optB88-vdW//rev-vdW-DF2 predicts that the dissociation of adsorbed AlI3 into adsorbed AlI2 and I on the Al/Co-terminated CoAl(110) surface (remark: this method puts whole depositions too far uphill; an adsorbate has partly split; a bond is so stretched that an adsorbate may be little more than its pieces) has a reaction energy (each species adsorbed separately) of -0.50 eV. optB88-vdW//rev-vdW-DF2 predicts that the reaction CN* → C* + N* on Si-terminated ZrSi2(021) (axes c < a < b) (remark: not checked against measurements) has a reaction energy (each species adsorbed separately) of -0.93 eV.